First-principles data

Within OFR2, a substitutional Pt impurity at the Ni site in BaIrNiSi2 (space group I-4m2, no. 119) (1 in 5) is found to have a density of states within about 0.4 eV of the Fermi energy of 0.527 states/eV per atom.